alpha-PbO2-type MgF2: calculated and measured properties

Bulk modulus. Calculations give 88.06 GPa with revPBE+D3, 94.72 GPa with DFT (PBEsol), 84.09 GPa with CHGNet 0.3.0 (machine-learned potential) and 102 GPa with r2SCAN meta-GGA. Measurements give 69 GPa (α-PbO2 type).